[r2SCAN with independent particles and r2SCANh's gap, at 589 nm] zeta-Nb2O5, gap: own, wavelength: 589, thickness: 500: refractive index at 589 nm, if that lies below the direct gap = 2.41, birefringence at 589 nm, if that lies below the direct gap = 0.219